## baddeleyite-type hafnium dioxide, (001)-oriented surface, d_slab = 5.2 Å
MS2 results
remark: doubtful: the cells may differ in a second way, such as a distortion that only some of them made, so their differences needn't come from the stated change
ionization potential: 7.28 eV